| Crystal | Symmetry | Case | Functional | Result |
|---|---|---|---|---|
| ordered GaAs0.5Sb0.5 | P-4m2, No. 115 | on the lattice of In2AsSb | PET-OMat-S (machine-learned potential) | stiffness matrix element C44 26.35 GPa; polycrystalline Poisson's ratio ν (Hill average) 0.030; polycrystalline longitudinal sound velocity 3.352 km/s; aggregate shear-wave velocity VS 2.334 km/s; Debye temperature ΘD from the average sound velocity 235.3 K |
| Pd4Bi3Sb | P-6m2, No. 187 | - | MACE-MPA-0 (machine-learned potential) | stiffness matrix element C44 33.38 GPa; polycrystalline Poisson's ratio ν (Hill average) 0.371; polycrystalline longitudinal sound velocity 3.304 km/s; aggregate shear-wave velocity VS 1.496 km/s; Debye temperature ΘD from the average sound velocity 177.4 K |
| Mg5S4Te | I-4m2 | - | PET-OMat-S (machine-learned potential) | stiffness matrix element C44 22.55 GPa; polycrystalline Poisson's ratio ν (Hill average) 0.340; polycrystalline longitudinal sound velocity 5.365 km/s; aggregate shear-wave velocity VS 2.639 km/s; Debye temperature ΘD from the average sound velocity 301.4 K |
| Pb5C4Ge | R3m, No. 160 | - | MACE-MPA-0 (machine-learned potential) | stiffness matrix element C44 14.19 GPa |